ωB97M-V without VV10//ωB97X-D3(BJ) gives gaseous HfCpF2 (name: (cyclopentadienyl)difluorohafnium) a molecular dipole moment of 2.98 D.
RPBE//rev-vdW-DF2 predicts that adsorbed BNB on Mo(321) (remark: the same calculation in rev-vdW-DF2 missed its lab check) has a ΔE_f (vs. BH3(g), NH3(g), H2(g)) of -2.61 eV.
rev-vdW-DF2 predicts that the reaction Ti(HI)(NH)* → Ti(NH)* + HI* on N/Ti-terminated TiN(100) (remark: this method missed its lab check; the top lies below the separated reactants or products) has a forward activation barrier from the adsorbed reactant of 0.42 eV.
PBEsol ΔSCF on r²SCAN+rVV10 geometries predicts that a surface Ru atom (bonded to H, O and 9 Ru; 1.1 Å below the adsorbate-free surface's top heavy atom; one of 4 alike) beside the adsorbed product of the step H2 → H* + H* (H2 dissociates at a bond to H) on Ru(0001), with a quarter layer of O in hcp hollows (2×2) (coverage 0.99 per nm²) (remark: the product may have lower forms) has a Ru 3d5/2 BE (vs. E_F, one-point calibration to experiment) of 280.06 eV and a Ru 3d5/2 chemical shift referenced to the substrate's own Ru 3d5/2 line of 0.07 eV.